| Formula | Space group | Functional | Remark | Result |
|---|---|---|---|---|
| TbHoO2(OH)2 | Pm | HSE06 | 4f levels left out | calculated smallest direct band-gap energy E_g,dir 5.71 eV |
| TlCu3Se2 | C2/m | HSE06 | - | calculated smallest direct band-gap energy E_g,dir 0.92 eV; calculated SOC-corrected band gap 0.62 eV; calculated smallest same-k valence-to-conduction gap with SOC 0.85 eV |